Computed values

B2MoTa in No. 166
functional: vdW-DF-cx
remark: doubtful: it includes the strain energy of another functional's geometry
enthalpy of formation: -0.54 eV/atom

HfSSe in No. 156
functional: GW (G0W0 from PBE)
theoretical minimum vertical band gap: 2.390 eV

tetragonal O3W in No. 129, (001) plane strained biaxially by -1.5%
functional: GGA-PBEsol
remark: without LO-TO splitting
highest Γ-point phonon frequency: 1088 cm-1

BaHf2O6Sr in No. 123, +2% strain applied along the [010] axis
functional: PBE+D3(BJ)-ATM
m_e*: 0.48 mₑ